ordered CaZn2In0.5Ga1.5 (P-4m2) by r²SCAN => bare intraband plasma frequency ħω_p 6.05 eV, minimum Drude plasma frequency over polarization directions 5.54 eV, lowest plasmon energy 12.71 eV, opaque-surface solar absorptance α_sol 37 %, luminous transmittance of a 10 nm thick film 21 %, hyperbolic bandwidth 0.00 eV